Q: What does r2SCAN+rVV10 give for ZnSiAs₂(110) on CuGaSe₂(110)?
A: The work of separation is 1.45 J/m², the shortest distance across is 2.35 Å and the interface dipole is 0.0459 eV.

Q: What does r2SCAN+rVV10 give for F-43m GaSb(110) on Pnma CaTiO3(100)?
A: The work of separation is 0.434 J/m², the shortest distance across is 1.91 Å and the interface dipole is 0.711 eV.

Q: What does r2SCAN+rVV10 give for Ta₄AlC₃(0001) on GeSb₂Te₄(0001) (remark: this method failed a lab check: work of separation)?
A: The work of separation is 1.68 J/m².

Q: What does r2SCAN+rVV10 give for SrO(100) on HgCdTe₂(100) [zincblende (110)]?
A: The work of separation is 0.394 J/m², the shortest distance across is 2.22 Å and the interface dipole is -1.83 eV.

Task: estimate the r2SCAN+rVV10 result for NaYS₂(0001) on Na₂S(111).
Answer: work of separation 0.630 J/m², shortest distance across 2.66 Å and interface dipole -1.19 eV

Q: What does r2SCAN+rVV10 give for PbS(111) on Ba₂ZnBi₂(011)?
A: The work of separation is 0.581 J/m², the shortest distance across is 2.64 Å and the interface dipole is 0.155 eV.

Task: estimate the r2SCAN+rVV10 result for Fm-3m Pt(100) on Cmcm Ta3N5(001), fit 3 (remark: this method failed a lab check: work of separation).
Answer: work of separation 2.53 J/m²

Q: What does r2SCAN+rVV10 give for R-3m Ti5Al2C3(0001) on P63/mmc Ti(0001)?
A: The work of separation is 4.73 J/m², the shortest distance across is 2.98 Å and the contact potential is 0.163 eV.

Task: estimate the r2SCAN+rVV10 result for Fm-3m Ag(111) on C2/c NdNbO4(22-1), fit 3 (remark: this method failed a lab check: work of separation).
Answer: work of separation 0.812 J/m²

Q: What does r2SCAN+rVV10 give for cubic CdSe(110) on LaLuO₃(001)?
A: The work of separation is 1.17 J/m², the shortest distance across is 2.17 Å and the interface dipole is 1.01 eV.

Task: estimate the r2SCAN+rVV10 result for MoP(101̄0) on TiSi₂(010) [Cmcm].
Answer: work of separation 3.14 J/m², shortest distance across 2.33 Å and contact potential 1.60 eV

Task: estimate the r2SCAN+rVV10 result for TaMoN(001) on SnSe(100) [Pnma] (remark: this method failed a lab check: work of separation).
Answer: work of separation 1.07 J/m²

Task: estimate the r2SCAN+rVV10 result for ScAs(100) on BaO(100) (remark: this method failed a lab check: work of separation).
Answer: work of separation 1.11 J/m²

Q: What does r2SCAN+rVV10 give for tetragonal BaTiO₃(100) on SrTiO₃(110), coincidence cell 4?
A: The work of separation is 1.49 J/m², the shortest distance across is 1.87 Å and the interface dipole is 0.539 eV.

Task: estimate the r2SCAN+rVV10 result for Al(100) on VB₂(101̄2), coincidence cell 3.
Answer: work of separation 3.19 J/m², shortest distance across 2.17 Å and contact potential 0.539 eV

Task: estimate the r2SCAN+rVV10 result for LaSF(001) on tetragonal BaTiO₃(100).
Answer: work of separation 1.05 J/m², shortest distance across 2.53 Å and interface dipole -0.161 eV